formula  symmetry  functional  result
SnMgK2Se4  I-42m  r²SCAN+rVV10  compression modulus 26 GPa
RuMgRbCl6  P312  HSE06 hybrid DFT  calculated smallest valence-to-conduction band separation at the same k-point 2.18 eV